{"formula": "Na2SiMoN4", "sg": "I-4, #82", "case": "+4.5% biaxial strain in the (001) plane", "xc": "HSE", "remark": "doubtful", "hole effective mass (harmonic mean over directions) [m_0]": 1.774}
{"formula": "Li4BaSe3", "sg": "Cmcm, #63", "xc": "r²SCAN", "hole effective mass (harmonic mean over directions) [m_0]": 0.742}